{"formula": "1T-Li2NiO2", "case": "(0001)-oriented surface, film 4.9 angstroms in thickness", "xc": "PBEsol+DMFT", "calculated band-gap energy [eV]": 3.2}